First-principles data

bronze-phase TiO2, substitutional Bi on the Ti site (Bi_Ti) (5-fold site), 1/12 substitution; HSE; calculated maximum gap around the Fermi energy: 1.733 eV; calculated highest occupied to lowest unoccupied eigenvalue gap: 0.972 eV; total spin magnetic moment of the cell: 1 μB; maximum local spin moment: 0.154 μB [experimental value: TiO2 (TiO2 (B), C2/m): band gap 3.0 eV (n-type)]
PdSnS in Pca21, neutral S-on-Pd antisite, 24-atom cell; LC-ωPBE; calculated maximum gap around the Fermi energy: 4.127 eV; calculated highest occupied to lowest unoccupied eigenvalue gap: 4.127 eV
Be1 C1 N2 in I-42d, substitutional As on the N site (As_N), 1/24 substitution; M11; calculated maximum gap around the Fermi energy: 8.708 eV; calculated highest occupied to lowest unoccupied eigenvalue gap: 8.708 eV
Al1 Ga1 In4 N6 in R3, neutral interstitial Cu (Cu_i), 24-atom simulation cell; HSE; calculated maximum gap around the Fermi energy: 1.083 eV; calculated highest occupied to lowest unoccupied eigenvalue gap: 0.000 eV
Al1 In1 N2 in R3m, neutral In on the Al site (In_Al) (site 2 of 2), 32-atom simulation cell; HLE17; calculated maximum gap around the Fermi energy: 0.969 eV; calculated highest occupied to lowest unoccupied eigenvalue gap: 0.969 eV [experimental value: Al0.5In0.5N (alloy, wurtzite, P63mc): optical gap 2.56 eV (film, sputtered on sapphire, degenerate n-type 10^20-10^21 cm-3, Burstein-Moss shifted)]
GaBPAs in R3m, under -1.2% of biaxial strain in the (0001) plane (on the ordered crystal's own axes); HSE; calculated maximum gap around the Fermi energy: 1.260 eV; calculated highest occupied to lowest unoccupied eigenvalue gap: 1.260 eV
Ag1 La1 Se3 Sr1 in Cmcm; HSE; calculated maximum gap around the Fermi energy: 2.311 eV; calculated highest occupied to lowest unoccupied eigenvalue gap: 2.311 eV
α-NiMoO4, substitutional As on the Ni site (As_Ni) (site 2 of 2), 1/4 substitution; DD-RSH-CAM; calculated maximum gap around the Fermi energy: 1.460 eV; calculated highest occupied to lowest unoccupied eigenvalue gap: 0.000 eV; total spin magnetic moment of the cell: 5 μB; maximum local spin moment: 1.825 μB [experimental value: undoped NiMoO4 (C2/m): optical gap 2.81 eV (powder, UV-Vis diffuse reflectance)]
O6 Pb1 Sc2 Zr1 in Pmn21, neutral Pb vacancy (V_Pb), 40-atom simulation cell; BEEF-vdW; calculated maximum gap around the Fermi energy: 2.480 eV; calculated highest occupied to lowest unoccupied eigenvalue gap: 0.740 eV
Al2 Ga2 N1 P3 in Pm, substitutional Si on the Al site (Si_Al) (site 1 of 4), 1/8 substitution; HSE; calculated maximum gap around the Fermi energy: 1.353 eV; calculated highest occupied to lowest unoccupied eigenvalue gap: 0.000 eV
zinc-blende HgSe in F-43m, Li substituting for Hg, 25% Li; HSE; calculated maximum gap around the Fermi energy: 0.987 eV; calculated highest occupied to lowest unoccupied eigenvalue gap: 0.000 eV [experimental value: undoped HgSe (F-43m): band gap 0.0 eV (zero-gap material)]
Pb3SnSe2Te2 in R3m, I substituting for Te (next to 6 Pb), 1 in 8; HSE; calculated maximum gap around the Fermi energy: 0.575 eV; calculated highest occupied to lowest unoccupied eigenvalue gap: 0.000 eV